Simulation summary

Q: What does hybrid DFT (HSE06) give for PtSrBaO₃(100) (C2/m, monoclinic) (6.5 Å thick)?
A: The computed minimum direct band gap is 1.982 eV.